Calculated properties

| crystal | symmetry | case | method | result |
|---|---|---|---|---|
| tetragonal ZnCuLiTe₂ | #115 | Hᵢ | r²SCAN, against HSE06's band edges | donor CTL below the CB minimum 1.15 eV; defect acceptor level above the valence band edge 0.61 eV; deepest defect energy level (above the VBM or below the CBM, whichever is closer) 0.61 eV; defect formation energy of interstitial hydrogen in the +1 charge state for EF at the top of the valence band 1.30 eV |
| trigonal AcO | #164 | - | r²SCAN+rVV10 | density 7.62 g/cc; energy above the convex hull of competing phases 85 meV/atom; cohesive energy (E_coh) 6.31 eV/atom; density of states at the Fermi level 0.18 per eV per atom |
| monoclinic Mn₆BaO₁₂ | #12 | - | r²SCAN+U | shear modulus 47 GPa; elastic modulus 128 GPa |
| Fe6RuRh | Pmma | - | DFT-r2SCAN | shear modulus 76 GPa; elastic modulus 201 GPa |
| tetragonal HgCs₃Cl₅ | #140 | - | r²SCAN+rVV10 | density 4.16 g/cc; energy above the convex hull of competing phases 9 meV/atom; cohesive energy (E_coh) 2.94 eV/atom |
| triclinic Al₂₂GdO₃₄ | #2 | - | DFT-r2SCAN | bulk modulus B0 166 GPa |
| tetragonal Y₄SiTe₄ | #87 | face: (0 0 1) | DFT-r2SCAN | mean surface energy of the equilibrium morphology 0.48 J m⁻²; largest {hkl} Wulff area fraction 40 %; Wulff shape flatness 1.6; Wulff shape elongation 1; particle sphericity from the Wulff construction 0.87; ΔEf (5 nm particle) -1.240 eV/atom |
| orthorhombic TiBeCuKSe₃S | #40 | P_S | r²SCAN, against HSE06's band edges | defect acceptor level above the valence band edge 0.63 eV; deepest defect energy level (above the VBM or below the CBM, whichever is closer) 0.63 eV; acceptor-related emission peak energy 1.50 eV; classical capture barrier 2.01 eV |
| cubic Cd₃NaO₄ | #221 | - | DFT-r2SCAN | calculated bandgap 0.00 eV |
| (111)-oriented cubic Mn₃Bi₂YO₁₁ surface | #201 | - | DFT-r2SCAN | work function 6.27 eV |
| AgAu2Al3O6 | Cmcm | - | DFT-HSE06 | calculated bandgap 2.18 eV |
| Ag2ZnBe3Al2Te8 | P-4 | - | r²SCAN+rVV10 | shear modulus 26 GPa; elastic modulus 67 GPa |